Calculated properties

Within DD-r2SCANH with spin-orbit coupling, LiBiSi2O6 [C2/c] is found to have a calculated E_g of 5.7 eV.
TiGeO4 [Cmmm] was studied in r2SCAN, where its electron polaron level below the CBM equals 0.61 eV and its self-trapping energy of the electron polaron equals 0.02 eV.
A neutral vacancy on the N sublattice in rhombohedral lithium magnesium manganese nitride (Li3MgMnN3) [R-3, #148] was studied in r2SCAN, where its change in net magnetic moment per vacancy equals 1 Bohr magnetons.
hexagonal Y3CuSiSe7 [P6_3, #173] was studied in HSE06, where its calculated E_g equals 2.4 eV.